GGA-PBEsol run on ordered ZnGa0.5In1.5O4 (R-3m, rhombohedral), (0001) biaxial strain, ε∥ = +2.4%, ε⊥ = 0 finished: calculated Eg^dir = 1.211 eV
HSE run on ordered Ga0.5Al0.5N (P3m1, trigonal), (0001) in-plane biaxial strain of -1% finished: calculated Eg^dir = 4.191 eV